DFT results

corundum (Al₂O₃), yttrium–yttrium complex (Y_Al–Y_Al), spin-1/2 center with charge -1 and roughly C1 symmetry
functional: DD-PBE0 on HSE06 geometries
net unpaired spin on all aluminum atoms combined: 0.07 electrons
net unpaired spin on all oxygen atoms combined: 0.37 electrons
net unpaired spin on all yttrium atoms combined: 0.56 electrons

amorphous multicomponent oxide with In, Ga and Zn cations in a mole ratio of 2:3:1, In atom (bonded to 6 O; 3.67 Å from the defect) at an O vacancy holding two H (charge 0; as two H on metals; the missing O was bonded to 1 In and 2 Ga; nearest metals In at 1.9 Å, Ga at 2.0 Å, Ga at 2.5 Å, Ga at 3.2 Å and Ga at 3.6 Å)
functional: r²SCAN
remark: such values missed their lab check, which had only other elements; a learned potential made the glass; includes a lasting rearrangement of the glass
quadrupole coupling constant C_Q of ¹¹⁵In: 192 MHz
quadrupolar asymmetry parameter ηQ: 0.19

reaction Si₃H₈* → SiH₃SiHSiH₃* + H* on Si-terminated PtSi(011) (axes b < a < c) precovered with 6.3 Cl per nm², in-plane cell area 1.58 nm²
functional: harmonic transition-state theory on optB88-vdW//rev-vdW-DF2
remark: the same calculation in rev-vdW-DF2 missed its lab check on clean surfaces' barriers; the surface itself rearranges
log10(kf/s⁻¹) at 200 °C: 1.5
log10(kf/s⁻¹) at 300 °C: 3.0
log10(kf/s⁻¹) at 400 °C: 4.1
log10 of the site-normalized backward rate constant in s⁻¹ at unit coverages, 300 °C: 7.8
log10 of the reactive sticking coefficient at 300 °C, neglecting site blocking by the layer: -9.3

ZrO₂ model cluster Zr(OH)₃-OZr(OH)₃ at the second intermediate of its zirconium–oxygen bond cleavage by H₃PO₄ in aqueous medium, 2 further explicit waters, etchant at 1 mol/L, a path on which the metal first binds the new group; at this point: with the bond whole and a new group other than water on the metal
functional: ωB97M-V/SMD//B3LYP-D4
Zr–O(leaving group) Wiberg bond index: 0.55
partial charge on the central Zr from IAO population analysis: 1.82 e
leaving-oxygen IAO charge: -0.81 e

glassy Ga₂O₃, O atom (bonded to 3 Ga; 3.22 Å from the defect) at an O vacancy (charge +2; the missing O was bonded to 3 Ga; nearest metals Ga at 2.0 Å, Ga at 2.2 Å, Ga at 2.6 Å, Ga at 3.1 Å and Ga at 3.4 Å)
functional: r²SCAN
remark: such values missed their lab check; a learned potential made the glass
¹⁷O C_Q: 6.15 MHz
quadrupolar asymmetry parameter ηQ: 0.48

wurtzite GaN, manganese–arsenic complex (Mn_Ga–As_N), charge 0, spin 2, about C3v symmetry, nucleus: Mn with 3 N at 1.99 to 2.00 Å and 1 As at 2.31 Å, part of the defect and with the most spin
functional: HSE
remark: transition-metal guests' couplings missed their lab check; the orbital term is left out, and may be large
smallest-magnitude principal value of the ⁵⁵Mn hyperfine tensor: -61.7 MHz
intermediate-magnitude principal value of the ⁵⁵Mn hyperfine tensor: -61.7 MHz
largest-magnitude principal value of the ⁵⁵Mn hyperfine tensor: -137 MHz
core-polarisation part of the ⁵⁵Mn Fermi contact term: -243 MHz

indium gallium oxide (amorphous, 3 In per 1 Ga), O atom (bonded to 3 In and 1 Ga; to 2 In and 1 Ga without the defect; 3.86 Å from the defect) at interstitial H (charge -1; as a hydroxyl; nearest metals In at 2.6 Å, In at 2.6 Å, In at 2.7 Å, In at 2.7 Å and In at 3.1 Å)
functional: LAK on r2SCAN geometries
remark: such values missed their lab check; a learned potential made the glass; metals trap two of the electrons, and in HSE06 such forms are almost never as stable as charge +1; includes a lasting rearrangement of the glass
¹⁷O C_Q: 3.36 MHz

ZnTe (F-43m), Se on Te's site
functional: DD-RSH-CAM
single stable charge state of the dopant: 0.00 e